Simulation summary

PBEsol + Boltzmann transport predicts that Lu2Ni2In (Cmmm) (with the a axis shorter than b) (remark: the same calculation in r2SCAN missed its lab check) has a phonon-limited resistivity at 673 K (along a) of 24.3 μΩ cm, a phonon-limited resistivity at 673 K (along b) of 75.6 μΩ cm, a phonon-limited resistivity at 673 K (along c) of 30.3 μΩ cm and a phonon-limited resistivity at 673 K (averaged over directions) of 34.3 μΩ cm. r²SCAN + SOC + Boltzmann transport predicts that C14 YOs2 (P63/mmc) (remark: the same calculation in r2SCAN missed its lab check; the phonons aren't converged; the lattice has imaginary phonons at 295 K in one or more functionals; the mean free path is too short for Boltzmann transport to be reliable) has a phonon-limited resistivity at 673 K (along a) of 311 μΩ cm, a phonon-limited resistivity at 673 K (along c) of 181 μΩ cm and a phonon-limited resistivity at 673 K (averaged over directions) of 251 μΩ cm.